Relaxed structures from a DFT study of AlH2(N(CH3)3) adsorbed on Al-terminated D023-ZrAl3(110)

They can include metastable forms and reference structures, such as a clean host or a free molecule. Learned potentials proposed many of the starting structures, and made any amorphous part.

A slab (Al67C3H11NZr18), relaxed in rev-vdW-DF2 with the first 48 atoms held:
100
Lattice="12.1265 0 0 -0.2084 12.1247 0 0 0 27.5" pbc="T T F"
Al 6.063 0 6
Al 0.993 1.01 6
Al 8.05 2.021 6
Al 2.979 3.031 6
Al 10.036 4.042 6
Al 4.966 5.052 6
Al -0.104 6.062 6
Al 6.952 7.073 6
Al 1.882 8.083 6
Al 8.938 9.094 6
Al 3.869 10.104 6
Al 10.925 11.114 6
Al 3.529 0.505 7.417
Zr 10.662 1.439 7.417
Zr 5.437 2.602 7.417
Al 0.444 3.537 7.417
Al 7.502 4.546 7.417
Zr 2.508 5.481 7.417
Zr 9.41 6.644 7.417
Al 4.416 7.579 7.417
Al 11.474 8.588 7.417
Zr 6.481 9.523 7.417
Zr 1.256 10.685 7.417
Al 8.389 11.62 7.417
Al 6.063 0 8.834
Al 0.993 1.01 8.834
Al 8.05 2.021 8.834
Al 2.979 3.031 8.834
Al 10.036 4.042 8.834
Al 4.966 5.052 8.834
Al -0.104 6.062 8.834
Al 6.952 7.073 8.834
Al 1.882 8.083 8.834
Al 8.938 9.094 8.834
Al 3.869 10.104 8.834
Al 10.925 11.114 8.834
Zr 3.451 0.581 10.25
Al 10.584 1.516 10.25
Al 5.515 2.525 10.25
Zr 0.522 3.46 10.25
Zr 7.423 4.623 10.25
Al 2.43 5.558 10.25
Al 9.488 6.567 10.25
Zr 4.495 7.502 10.25
Zr 11.396 8.665 10.25
Al 6.403 9.599 10.25
Al 1.334 10.608 10.25
Zr 8.467 11.543 10.25
Al 6.065 0 11.592
Al 8.047 2.022 11.558
Al 10.034 4.042 11.603
Al 12.019 6.067 11.576
Al 1.886 8.089 11.587
Al 3.864 10.099 11.589
Al 1.008 1.023 11.713
Al 2.981 3.03 11.699
Al 4.985 5.072 11.726
Al 6.943 7.055 11.729
Al 8.95 9.1 11.718
Al 10.918 11.092 11.71
Zr 10.632 1.432 13.026
Zr 2.505 5.502 13.046
Zr 5.45 2.597 13.057
Zr 9.43 6.631 13.06
Zr 6.463 9.523 13.051
Zr 1.251 10.701 13.091
Al 0.501 3.478 13.341
Al 8.439 11.527 13.339
Al 3.483 0.574 13.423
Al 7.457 4.598 13.447
Al 4.483 7.516 13.411
Al 11.418 8.641 13.382
Al 8.046 1.992 14.176
Al -0.079 6.098 14.218
Al 1.891 8.102 14.24
Al 3.87 10.106 14.248
Al 5.864 12.118 14.245
Al 10.079 4.105 14.35
Al 2.983 3.056 14.499
Al 8.952 9.095 14.539
Al 10.919 11.087 14.507
Al 4.978 5.07 14.557
Al 6.949 7.062 14.557
Al 1.008 1.008 14.669
Al 10.847 1.937 15.723
H 10.581 3.632 16.078
H 0.386 1.57 16.283
H 8.005 1.566 16.974
H 9.11 11.679 16.985
H 8.71 3.115 17.532
N 10.039 1.46 17.582
C 8.673 2.033 17.713
H 10.766 11.682 17.66
C 9.76 12.111 17.759
H 10.969 3.131 18.495
H 11.913 1.615 18.562
C 10.907 2.044 18.639
H 8.282 1.838 18.726
H 9.356 11.87 18.758
H 10.482 1.825 19.633

A slab (Al67C3H11NZr18), relaxed in rev-vdW-DF2 with the first 48 atoms held:
100
Lattice="12.1265 0 0 -0.2084 12.1247 0 0 0 27.5" pbc="T T F"
Al 6.063 0 6
Al 0.993 1.01 6
Al 8.05 2.021 6
Al 2.979 3.031 6
Al 10.036 4.042 6
Al 4.966 5.052 6
Al -0.104 6.062 6
Al 6.952 7.073 6
Al 1.882 8.083 6
Al 8.938 9.094 6
Al 3.869 10.104 6
Al 10.925 11.114 6
Al 3.529 0.505 7.417
Zr 10.662 1.439 7.417
Zr 5.437 2.602 7.417
Al 0.444 3.537 7.417
Al 7.502 4.546 7.417
Zr 2.508 5.481 7.417
Zr 9.41 6.644 7.417
Al 4.416 7.579 7.417
Al 11.474 8.588 7.417
Zr 6.481 9.523 7.417
Zr 1.256 10.685 7.417
Al 8.389 11.62 7.417
Al 6.063 0 8.834
Al 0.993 1.01 8.834
Al 8.05 2.021 8.834
Al 2.979 3.031 8.834
Al 10.036 4.042 8.834
Al 4.966 5.052 8.834
Al -0.104 6.062 8.834
Al 6.952 7.073 8.834
Al 1.882 8.083 8.834
Al 8.938 9.094 8.834
Al 3.869 10.104 8.834
Al 10.925 11.114 8.834
Zr 3.451 0.581 10.25
Al 10.584 1.516 10.25
Al 5.515 2.525 10.25
Zr 0.522 3.46 10.25
Zr 7.423 4.623 10.25
Al 2.43 5.558 10.25
Al 9.488 6.567 10.25
Zr 4.495 7.502 10.25
Zr 11.396 8.665 10.25
Al 6.403 9.599 10.25
Al 1.334 10.608 10.25
Zr 8.467 11.543 10.25
Al 6.067 0 11.592
Al 8.052 2.028 11.569
Al 10.03 4.04 11.569
Al -0.105 6.059 11.59
Al 1.885 8.087 11.589
Al 3.864 10.101 11.589
Al 1.008 1.021 11.713
Al 2.98 3.031 11.706
Al 4.985 5.069 11.726
Al 6.935 7.054 11.727
Al 8.94 9.094 11.706
Al 10.914 11.1 11.715
Zr 2.506 5.505 13.046
Zr 6.457 9.525 13.046
Zr 10.661 1.445 13.064
Zr 5.46 2.593 13.052
Zr 9.418 6.623 13.053
Zr 1.247 10.693 13.085
Al 3.503 0.557 13.397
Al 0.547 3.461 13.371
Al 7.45 4.596 13.425
Al 4.478 7.518 13.403
Al 11.419 8.616 13.4
Al 8.47 11.519 13.37
Al 8.041 1.983 14.199
Al 10.066 4.053 14.197
Al -0.093 6.052 14.242
Al 1.883 8.093 14.246
Al 3.859 10.102 14.246
Al 5.868 12.112 14.247
Al 3.006 3.046 14.501
Al 8.923 9.071 14.503
Al 1.096 1.005 14.619
Al 4.981 5.069 14.552
Al 6.934 7.058 14.552
Al 10.925 11.02 14.625
Al 10.897 1.237 15.814
H 0.488 1.248 16.294
H 10.634 11.659 16.303
H 8.468 2.756 17.045
H 10.519 4.016 17.051
H 8.433 1.067 17.635
N 10.347 1.987 17.666
H 12.022 3.29 17.695
C 8.869 2.063 17.798
C 10.932 3.346 17.82
H 10.455 0.099 18.625
H 11.979 1.026 18.616
C 10.891 1.099 18.729
H 8.6 2.422 18.805
H 10.691 3.747 18.819
H 10.643 1.515 19.72

A slab (Al67C3H11NZr18), relaxed in rev-vdW-DF2 with the first 48 atoms held:
100
Lattice="12.1265 0 0 -0.2084 12.1247 0 0 0 27.5" pbc="T T F"
Al 6.063 0 6
Al 0.993 1.01 6
Al 8.05 2.021 6
Al 2.979 3.031 6
Al 10.036 4.042 6
Al 4.966 5.052 6
Al -0.104 6.062 6
Al 6.952 7.073 6
Al 1.882 8.083 6
Al 8.938 9.094 6
Al 3.869 10.104 6
Al 10.925 11.114 6
Al 3.529 0.505 7.417
Zr 10.662 1.439 7.417
Zr 5.437 2.602 7.417
Al 0.444 3.537 7.417
Al 7.502 4.546 7.417
Zr 2.508 5.481 7.417
Zr 9.41 6.644 7.417
Al 4.416 7.579 7.417
Al 11.474 8.588 7.417
Zr 6.481 9.523 7.417
Zr 1.256 10.685 7.417
Al 8.389 11.62 7.417
Al 6.063 0 8.834
Al 0.993 1.01 8.834
Al 8.05 2.021 8.834
Al 2.979 3.031 8.834
Al 10.036 4.042 8.834
Al 4.966 5.052 8.834
Al -0.104 6.062 8.834
Al 6.952 7.073 8.834
Al 1.882 8.083 8.834
Al 8.938 9.094 8.834
Al 3.869 10.104 8.834
Al 10.925 11.114 8.834
Zr 3.451 0.581 10.25
Al 10.584 1.516 10.25
Al 5.515 2.525 10.25
Zr 0.522 3.46 10.25
Zr 7.423 4.623 10.25
Al 2.43 5.558 10.25
Al 9.488 6.567 10.25
Zr 4.495 7.502 10.25
Zr 11.396 8.665 10.25
Al 6.403 9.599 10.25
Al 1.334 10.608 10.25
Zr 8.467 11.543 10.25
Al 6.067 0.006 11.587
Al 8.045 2.016 11.589
Al 10.037 4.041 11.592
Al 12.02 6.064 11.558
Al 1.88 8.084 11.603
Al 3.865 10.109 11.576
Al 1.004 1.017 11.718
Al 2.973 3.009 11.711
Al 4.98 5.065 11.714
Al 6.953 7.072 11.7
Al 8.958 9.113 11.726
Al 10.916 11.097 11.729
Zr 2.478 5.473 13.026
Zr 6.477 9.544 13.046
Zr 10.644 1.44 13.051
Zr 5.431 2.618 13.091
Zr 9.422 6.638 13.057
Zr 1.276 10.672 13.06
Al 0.494 3.444 13.339
Al 4.473 7.52 13.341
Al 3.472 0.558 13.382
Al 7.454 4.616 13.424
Al 11.43 8.639 13.447
Al 8.456 11.558 13.411
Al 6.073 0.019 14.24
Al 8.051 2.023 14.248
Al 10.044 4.035 14.245
Al 12.019 6.033 14.176
Al 3.894 10.14 14.218
Al 1.926 8.147 14.35
Al 1.006 1.012 14.539
Al 2.974 3.004 14.508
Al 6.955 7.098 14.499
Al 8.951 9.112 14.557
Al 10.921 11.103 14.557
Al 4.978 5.05 14.671
Al 2.688 5.978 15.723
H 2.429 7.674 16.077
H 4.352 5.612 16.284
H 1.084 3.629 16.958
H 11.961 5.683 16.971
H 0.587 7.202 17.549
H 2.738 3.572 17.637
N 1.863 5.504 17.578
C 1.745 4.032 17.738
C 0.517 6.119 17.716
H 2.848 7.134 18.507
H 3.741 5.588 18.561
C 2.749 6.049 18.641
H 1.331 3.793 18.733
H 0.119 5.922 18.726
H 2.315 5.835 19.632

A slab (Al67C3H11NZr18), relaxed in rev-vdW-DF2 with the first 48 atoms held:
100
Lattice="12.1265 0 0 -0.2084 12.1247 0 0 0 27.5" pbc="T T F"
Al 6.063 0 6
Al 0.993 1.01 6
Al 8.05 2.021 6
Al 2.979 3.031 6
Al 10.036 4.042 6
Al 4.966 5.052 6
Al -0.104 6.062 6
Al 6.952 7.073 6
Al 1.882 8.083 6
Al 8.938 9.094 6
Al 3.869 10.104 6
Al 10.925 11.114 6
Al 3.529 0.505 7.417
Zr 10.662 1.439 7.417
Zr 5.437 2.602 7.417
Al 0.444 3.537 7.417
Al 7.502 4.546 7.417
Zr 2.508 5.481 7.417
Zr 9.41 6.644 7.417
Al 4.416 7.579 7.417
Al 11.474 8.588 7.417
Zr 6.481 9.523 7.417
Zr 1.256 10.685 7.417
Al 8.389 11.62 7.417
Al 6.063 0 8.834
Al 0.993 1.01 8.834
Al 8.05 2.021 8.834
Al 2.979 3.031 8.834
Al 10.036 4.042 8.834
Al 4.966 5.052 8.834
Al -0.104 6.062 8.834
Al 6.952 7.073 8.834
Al 1.882 8.083 8.834
Al 8.938 9.094 8.834
Al 3.869 10.104 8.834
Al 10.925 11.114 8.834
Zr 3.451 0.581 10.25
Al 10.584 1.516 10.25
Al 5.515 2.525 10.25
Zr 0.522 3.46 10.25
Zr 7.423 4.623 10.25
Al 2.43 5.558 10.25
Al 9.488 6.567 10.25
Zr 4.495 7.502 10.25
Zr 11.396 8.665 10.25
Al 6.403 9.599 10.25
Al 1.334 10.608 10.25
Zr 8.467 11.543 10.25
Al 6.064 0 11.591
Al 8.047 2.022 11.557
Al 10.034 4.042 11.603
Al 12.019 6.068 11.576
Al 1.886 8.089 11.587
Al 3.864 10.099 11.589
Al 1.007 1.023 11.713
Al 2.981 3.031 11.699
Al 4.985 5.072 11.726
Al 6.943 7.055 11.729
Al 8.95 9.101 11.719
Al 10.918 11.092 11.711
Zr 10.633 1.432 13.027
Zr 2.504 5.503 13.046
Zr 5.45 2.597 13.057
Zr 9.43 6.631 13.06
Zr 6.463 9.523 13.051
Zr 1.25 10.701 13.091
Al 0.501 3.479 13.341
Al 8.439 11.527 13.341
Al 3.483 0.574 13.421
Al 7.456 4.598 13.447
Al 4.483 7.516 13.411
Al 11.417 8.642 13.383
Al 8.046 1.993 14.176
Al -0.079 6.098 14.218
Al 1.891 8.102 14.24
Al 3.87 10.106 14.248
Al 5.863 12.118 14.244
Al 10.077 4.105 14.351
Al 2.984 3.056 14.498
Al 8.951 9.096 14.54
Al 10.919 11.087 14.508
Al 4.978 5.07 14.557
Al 6.949 7.062 14.557
Al 1.011 1.008 14.668
Al 10.854 1.939 15.722
H 10.572 3.634 16.076
H 0.394 1.573 16.281
H 8.037 1.43 16.976
H 9.257 11.627 17.047
H 8.644 3.034 17.495
N 10.07 1.463 17.591
C 8.672 1.956 17.704
H 10.913 11.75 17.713
C 9.882 12.118 17.807
H 10.891 3.21 18.465
H 11.93 1.76 18.564
C 10.899 2.126 18.633
H 8.289 1.766 18.721
H 9.497 11.879 18.813
H 10.489 1.902 19.632

A slab (Al67C3H11NZr18), relaxed in rev-vdW-DF2 with the first 48 atoms held:
100
Lattice="12.1265 0 0 -0.2084 12.1247 0 0 0 27.5" pbc="T T F"
Al 6.063 0 6
Al 0.993 1.01 6
Al 8.05 2.021 6
Al 2.979 3.031 6
Al 10.036 4.042 6
Al 4.966 5.052 6
Al -0.104 6.062 6
Al 6.952 7.073 6
Al 1.882 8.083 6
Al 8.938 9.094 6
Al 3.869 10.104 6
Al 10.925 11.114 6
Al 3.529 0.505 7.417
Zr 10.662 1.439 7.417
Zr 5.437 2.602 7.417
Al 0.444 3.537 7.417
Al 7.502 4.546 7.417
Zr 2.508 5.481 7.417
Zr 9.41 6.644 7.417
Al 4.416 7.579 7.417
Al 11.474 8.588 7.417
Zr 6.481 9.523 7.417
Zr 1.256 10.685 7.417
Al 8.389 11.62 7.417
Al 6.063 0 8.834
Al 0.993 1.01 8.834
Al 8.05 2.021 8.834
Al 2.979 3.031 8.834
Al 10.036 4.042 8.834
Al 4.966 5.052 8.834
Al -0.104 6.062 8.834
Al 6.952 7.073 8.834
Al 1.882 8.083 8.834
Al 8.938 9.094 8.834
Al 3.869 10.104 8.834
Al 10.925 11.114 8.834
Zr 3.451 0.581 10.25
Al 10.584 1.516 10.25
Al 5.515 2.525 10.25
Zr 0.522 3.46 10.25
Zr 7.423 4.623 10.25
Al 2.43 5.558 10.25
Al 9.488 6.567 10.25
Zr 4.495 7.502 10.25
Zr 11.396 8.665 10.25
Al 6.403 9.599 10.25
Al 1.334 10.608 10.25
Zr 8.467 11.543 10.25
Al 8.048 2.019 11.594
Al 10.037 4.043 11.594
Al -0.103 6.066 11.581
Al 1.885 8.087 11.586
Al 3.865 10.101 11.586
Al 5.852 12.123 11.581
Al 1.008 1.028 11.717
Al 2.966 3.019 11.721
Al 4.984 5.064 11.725
Al 6.941 7.055 11.725
Al 8.951 9.107 11.721
Al 10.907 11.098 11.72
Zr 10.645 1.455 13.044
Zr 5.436 2.588 13.052
Zr 2.513 5.496 13.05
Zr 9.425 6.645 13.053
Zr 6.467 9.519 13.051
Zr 1.244 10.699 13.07
Al 0.495 3.512 13.34
Al 8.418 11.568 13.345
Al 3.465 0.57 13.39
Al 7.482 4.567 13.44
Al 4.488 7.509 13.427
Al 11.411 8.649 13.384
Al -0.077 6.105 14.226
Al 1.891 8.095 14.239
Al 3.858 10.097 14.239
Al 5.814 12.099 14.225
Al 7.951 1.965 14.333
Al 10.099 4.139 14.334
Al 1.004 1.032 14.542
Al 10.912 11.098 14.547
Al 2.956 3.025 14.554
Al 4.992 5.049 14.551
Al 6.957 7.049 14.552
Al 8.949 9.117 14.553
Al 10.188 1.895 15.734
H 8.441 1.89 16.056
H 10.232 3.63 16.063
H 0.336 0.666 17.446
H 10.231 11.462 17.385
N 10.505 1.433 17.739
H 8.866 0.089 17.773
H 0.258 2.418 17.795
C 9.937 0.087 18.015
C 11.958 1.437 18.046
H 8.751 2.455 18.344
H 10.245 3.428 18.407
C 9.819 2.435 18.595
H -0.01 1.228 19.118
H 9.872 11.954 19.078
H 9.95 2.166 19.657
